PBEsol ΔSCF on r2SCAN geometries gives an In–Li defect pair (In_Ga–Li_Ga) in β-gallium oxide in C2/m, No. 12 (charge -2, on the Ga site with 6 O at 1.94 to 2.07 Å, atom: Li with 6 O at 1.97 to 2.29 Å, part of the defect) (remark: such values missed their lab check, which had only other elements) a core-level Li 1s binding-energy shift (relative to Li on Ga's site at charge -2) of 0.02 eV.

HSE06 ΔSCF on r2SCAN geometries predicts that Sc on Hf's site next to interstitial Li in monoclinic HfO2 in P21/c (charge 0, atom: Li with 5 O at 1.85 to 2.09 Å, 1 Sc at 2.36 Å and 1 Hf at 2.63 Å, part of the defect) (remark: such values missed their lab check, which had only other elements) has a core-level Li 1s binding-energy shift (relative to Li on Hf's site at charge -3) of 0.91 eV.

PBEsol ΔSCF on r2SCAN geometries predicts that a Hf–Li defect pair (Hf_Al–Li_Al) in aluminum nitride (charge -1, atom: Li with 4 N at 1.98 to 2.08 Å, part of the defect) (remark: such values missed their lab check, which had only other elements) has a core-level Li 1s binding-energy shift (relative to Li on Al's site at charge -2) of 0.60 eV.

PBEsol ΔSCF on r2SCAN geometries gives Li on Mg's site next to Sc on Mg's site in MgO in Fm-3m (charge 0, atom: Li with 6 O at 2.09 to 2.24 Å, part of the defect) (remark: such values missed their lab check, which had only other elements) a core-level Li 1s binding-energy shift (relative to Li on Mg's site at charge -1) of 0.44 eV.